Computed values

## monoclinic Cd3 Hg1 O6 Zn2 (space group C2/m)
r²SCAN results
formation energy: -1.1 eV/atom

## InGa4As2Sb3 (space group R3m)
PET-MAD-S 1.6 (machine-learned potential) results
formation energy: -0.3 eV/atom

## orthorhombic N4 Si1 Sn2 (space group Imma)
PET-OMAD-S+D3(BJ) (machine-learned potential) results
formation energy: -0.4 eV/atom

## orthorhombic ordered ScCu2Al0.5Ga2.5 (space group Cmmm)
r²SCAN results
formation energy: -0.3 eV/atom